First-principles data

r2SCAN meta-GGA predicts that Cd1 Cu2 Ge1 Se1 Te3 in Cm has an atomic volume of 27.2 Å³/atom.

r2SCAN meta-GGA predicts that Sc6ReO12 in R-3 has a G of 72 GPa and a modulus of elasticity of 190 GPa.

PBEsol, on the structure from r2SCAN, of the electrons alone, at long wavelengths predicts that MnCN2 in R-3m has a refractive index n (PBEsol) of 2.744 and a PBEsol-calculated refractive-index anisotropy Δn of 1.306.

r2SCAN meta-GGA predicts that LaYO2(O2) in Cm (remark: without LO-TO splitting) has a top zone-centre optical mode of 853 cm-1.

G₀W₀@r2SCAN, before the exciton gives Hg2ZnTe3 in Cc a calculated G0W0 band gap without excitonic effects of 0.49 eV.

r2SCAN meta-GGA gives a (001) slab of Hf3RhO (hafnium rhodium oxide) in Cmcm an E_vac − EF of 3.24 eV.

r2SCAN meta-GGA gives a (010) slab of In2Mo3O12 (indium molybdenum oxide) in Pbcn a surface energy σ of 0.60 J/m^2.

r2SCAN meta-GGA predicts that Ti5GeSb2 in I4/mcm has a theoretical density of 6.57 g/cm³, a formation energy with respect to competing phases of -23 meV/atom, a cohesive energy (E_coh) of 4.71 eV atom⁻¹ and a DOS at the Fermi level of 0.80 per eV per atom.